Calculated properties

With PBE, we obtain for a 2D sheet of Ga$_4$N$_3$Cl$_3$ a hole effective mass (harmonic mean over directions) of 2.311 m0. Calculations on SrSc2TiO6 in R32 with LAK (remark: doubtful) yield a hole effective mass (harmonic mean over directions) of 1.671 m0. Calculations on a 2D sheet of indium monosulfide (+2.4% uniaxial strain along a shortest lattice vector, other dimensions held) with AM05 (remark: doubtful) yield a hole effective mass (harmonic mean over directions) of 3.421 m0. With LDA, we obtain for monoclinic In$_3$Se$_2$S in Cm a hole effective mass (harmonic mean over directions) of 0.106 m0. Calculations on orthorhombic barium lead titanium oxide (BaPbTi$_2$O$_6$) in Amm2 (+1.5% biaxial strain in the (001) plane) with SCAN (remark: doubtful) yield a hole effective mass (harmonic mean over directions) of 1.429 m0. With PBEsol, we obtain for monoclinic GeSi$_2$N$_4$ in Pm (at 1.5 GPa) a hole effective mass (harmonic mean over directions) of 1.155 m0. Calculations on PbLa2ZrO6 in I-42m with PBEsol (remark: doubtful) yield a hole effective mass (harmonic mean over directions) of 0.931 m0. Calculations on hexagonal boron nitride in P$\bar{6}$m2 (+2% biaxial strain in the (0001) plane) with r2SCAN+rVV10 (remark: doubtful) yield a hole effective mass (harmonic mean over directions) of 0.954 m0. Calculations on orthorhombic Tl$_6$SiGeF$_{14}$ in Cmmm (at 4.5 GPa) with PBEsol yield a hole effective mass (harmonic mean over directions) of 1.055 m0. With PBEsol, we obtain for monoclinic lead zirconium titanium oxide (Pb$_3$Zr$_2$TiO$_9$) in Pm a hole effective mass (harmonic mean over directions) of 0.558 m0. With r²SCAN, we obtain for K5CuSe3 in P-62m (on the lattice of K5NaSe3) (remark: doubtful) a hole effective mass (harmonic mean over directions) of 3.358 m0. With PBEsol, we obtain for rhombohedral MgZnGe$_2$O$_6$ in R3 (+2.4% uniaxial strain along [11-20]) (remark: doubtful) a hole effective mass (harmonic mean over directions) of 2.162 m0.